DFT results

crystal	system	theory	remark	Al 2p3/2 binding energy shift relative to the substrate peak [eV]
fluorinated α-Al2O3(0001) (15.3 bridging F/nm²)	surface Al atom (bonded to 2 F and 3 O, and to Si of the adsorbate; 0.7 Å below the adsorbate-free surface's top heavy atom) beside reacted SiH2 (turned into FH2Si (with F from the slab, on Al)), coverage 0.73 per nm²	HSE06 ΔSCF on r²SCAN+rVV10 geometries	its lab check passed, but had no case like this; other products may be lower	-0.41